Simulation summary

Compound, Symmetry, Case, Functional, Remark, Result
ordered Sr0.5Ba0.5NbO3, Fm-3m, -, MACE-MPA-0 (machine-learned potential), without LO-TO splitting, highest zone-center phonon frequency 657 cm⁻¹
InAlN2, R3m, on the lattice of InGaN2, rev-vdW-DF2, -, hole mass (harmonic mean over directions) 0.231 m_e